According to PET-OMat-S (machine-learned potential), cubic Al4As3P in P-43m has a formation energy of -0.51 eV per atom.
Measurements on BaS (cubic, Fm-3m) find an electron affinity of 0.84 eV (800 K). At the PBEsol+D3(BJ) level, the rock-salt BaS (110) surface (9.1 Å film) shows an electron affinity of 1.85 eV.
At the PBE level, the rhombohedral Cs2O (11-20) surface in R-3m (12.8 Å film) shows a mean distance to the nearest neighbour of 2.715 Å, a distance between the film's outermost nuclei of 10.99 Å and a shortest distance between two atoms of 2.589 Å.
According to revPBE, a neutral O vacancy in WO3 in Pm-3m (32-atom cell, O-rich) (remark: doubtful: it includes the strain energy of another functional's geometry) has a formation energy of 3.07 eV.